Calculated properties

With r2SCAN+D3(BJ)-ATM, we obtain for rhombohedral MgYPt4Al2 (R-3m, rhombohedral) a density of states within about 0.2 eV of the Fermi energy of 0.400 states/eV per atom.
Calculations on the (100) surface plane of orthorhombic RuIn3 (Pnma, orthorhombic) (10.9 Å film) with HSE06 yield a density of states within about 0.2 eV of the Fermi energy of 0.380 states/eV per atom.
With GGA-PBEsol, we obtain for the (001) surface plane of monoclinic Pd8AuIn2 (C2/m, monoclinic) (6.0 Å film) a density of states within about 0.2 eV of the Fermi energy of 0.784 states/eV per atom.
With r²SCAN, we obtain for the (001) surface plane of tetragonal Au4Cu4Ge (I4/mmm, tetragonal) (7.5 Å film) (remark: doubtful) a density of states within about 0.2 eV of the Fermi energy of 0.305 states/eV per atom.
With HSE06, we obtain for tetragonal Y2ScGe2 (P4/mbm, tetragonal) a density of states within about 0.2 eV of the Fermi energy of 0.570 states/eV per atom.
With GGA-PBEsol, we obtain for a (110)-oriented slab of CaY2Ru (about 10 Å thick (on the ordered crystal's own axes), with Sr for the outermost Ca) a density of states within about 0.2 eV of the Fermi energy of 1.000 states/eV per atom.
With GGA-PBEsol, we obtain for the (100) surface of ZrTiN (Pmmn) (9.5 Å film) a density of states within about 0.2 eV of the Fermi energy of 0.811 states/eV per atom.
With r²SCAN, we obtain for a (111) film of VRu3 (about 9 Å thick, with Zn for the outermost Ru) a density of states within about 0.2 eV of the Fermi energy of 0.615 states/eV per atom.